First-principles data

Task: estimate the PBEsol result for Pd₃In (No. 221) (+2.4% biaxial strain in the (110) plane).
Answer: theoretical bandgap energy 0.00 eV

Q: What does MN12-SX give for C₆H₆N₂OSe₂ (No. 4) (on the lattice of C6H6N2OS2)?
A: The theoretical bandgap energy is 1.94 eV.